TPSS predicts that Ni3Pt (space group Pm-3m) (on the lattice of Ni3Fe) has a density of states within about 0.2 eV of the Fermi energy of 1.456 states/eV per atom, a spin polarization near the Fermi level of -55.22 % and a maximum atom-resolved spin moment of 0.579 μB.

DFT (LDA) predicts that Ba6O2SnZr (space group #123) has a computed bandgap energy of 0.00 eV.

Measurements on O2Ti (rutile, P42/mnm) find a density of 4.23 g/cm³. DFT-PBEsol predicts that O2Ti (space group #15) has a unit-cell parameter a of 8.016 Å, a b-axis lattice constant of 13.99 Å, a c-axis length of 7.996 Å, a mass density of 2.706 g/cc, an average nearest-neighbor distance of 1.805 Å and a lattice angle β of the conventional cell of 119.0 degrees.

DFT (LDA) predicts that CInZr2 MAX phase ((0001) plane strained biaxially by +3%) has a volume per atom of 18.3 Å³/atom.

Experiment gives Ge2In2O7 (C2/m) a band gap of 4.43 eV. vdW-DF-cx gives pyrochlore Ge2In2O7 a computed Eg (direct) of 1.173 eV.

DFT-r2SCAN gives AlGaSr (space group #187) (remark: without LO-TO splitting) a highest optical phonon frequency at Γ of 293 cm-1.

optB88-vdW predicts that SiTaZr (space group #46) (remark: doubtful: it includes the strain energy of another functional's geometry) has a formation energy from the elements of -0.57 eV/atom.

DFT-PBEsol gives C3Hf2NZr2 (space group #166) ((0001) plane strained biaxially by +1%) a volume per atom of 12.5 Å³/atom.

PET-OMat-S (machine-learned potential) gives NbO8TiV2 (space group #65) (remark: without LO-TO splitting) a highest optical phonon frequency at Γ of 714 cm-1.

SCAN gives orthorhombic perovskite KNbO3 a computed bandgap energy of 2.27 eV.

SevenNet-0 (machine-learned potential) predicts that Cd3Se2Te2Zn (space group #156) has a formation energy from the elements of -0.53 eV/atom.

DFT-PBEsol gives CoMn2Ni (space group #47) a volume per atom of 10.6 Å³/atom.

PET-OMat-S+D3(BJ) (machine-learned potential) predicts that Hf2As2S (space group P-3m1) has a lowest zone-center optical phonon frequency (negative if imaginary) of 40.79 cm-1.

PET-MAD-S 1.6 (machine-learned potential) gives AsGaMg3 (space group #221) a modulus of rigidity (Hill average) of 15.07 GPa, a VRH Young's modulus of 39.87 GPa, a C11 of 87.33 GPa, a C12 of 12.69 GPa, a C44 of 7.33 GPa and a VRH Poisson's ratio of 0.323.

revPBE gives C2SiTi (space group #186) a me* of 0.37 m_0.

DFT-PBEsol gives Al2InSb4Sc (space group #25) a formation energy from the elements of -0.14 eV/atom.